Simulation summary

## monoclinic ordered Sn0.875Ge0.125 in Cm
r²SCAN+SOC results
electronic DOS in a window of about ±0.2 eV centered on the Fermi energy: 0.051 states/eV per atom

## ZrTiSi in P4/nmm
r²SCAN-L results
electronic DOS in a window of about ±0.2 eV centered on the Fermi energy: 0.870 states/eV per atom
total energy with respect to the P-62m structure: 26.60 meV atom⁻¹

## orthorhombic IrLi3O4 in Cmmm
PBEsol results
remark: not the ground state
net spin moment: 0.23 Bohr magnetons per atom

## rhombohedral Sc2MgSe in R-3m
r2SCAN results
remark: without LO-TO splitting
ω_max(Γ): 273 1/cm